DFT results

According to PET-OMAD, harmonic (on a structure that the potential relaxed and DFT didn't), Ga1 In1 Pb2 (R-3m) has a lowest optical phonon at Γ (negative if imaginary) by a learned potential of 24 cm⁻¹, a highest phonon at Γ without the LO shift by a learned potential of 125 cm⁻¹, a lowest phonon among the waves that double the cell (negative if imaginary) by a learned potential of -25 cm⁻¹, a most imaginary phonon (negative, or 0 if there is none) by a learned potential of -25 cm⁻¹ and a top of the phonon spectrum by a learned potential of 125 cm⁻¹.
According to r2SCANh, gamma-molybdenum monocarbide has a formation energy of -0.16 eV per atom. When MoC (P-6m2) is measured, the formation enthalpy is -8.4 kJ/mol (simple hexagonal, 298 K).
At the DFT-r2SCAN level, CaBi2 (Cmcm) shows a width of the hyperbolic range of photon energy of 0.55 eV, a chroma C* of 5, a lightness L* of 79, a redness a* of 5, a yellowness b* of 0.00 and a least plasma energy over polarisations of 1.75 eV.
At the r2SCAN+rVV10 level, F8 Sn3 Sr1 (P4mm) shows a volume of 15.2 Å³ per atom.
According to DFT-HSE06, Ge1 O5 Sn1 Sr1 (C2/c) has a computed least direct gap of 4.43 eV, a density of 5.49 g/cm³ and an energy above competing phases of -17 meV/atom.
According to phonons alone in r2SCAN, at 300 K, LiMg3In2 (P4/mmm) has a mean free path of electrons at 300 K in r2SCAN of 14.7 nm.
At the DFT-r2SCAN level, NiMnF6 (R-3) shows a density of 4.14 g/cm³, an energy above competing phases of -83 meV/atom and a cohesive energy of 4.17 eV/atom.
According to DFT-PBEsol, Co3 N1 Zn1 (Pm-3m) has a phonon-limited resistivity at 300 K along the best direction of 38.04 μΩ cm, a mean spin polarisation of a current that phonons alone scatter of -43 %, a size of the mean spin polarisation of a current that phonons alone scatter of 43 % and a largest spin polarisation along any direction of a current that phonons alone scatter of 43 %.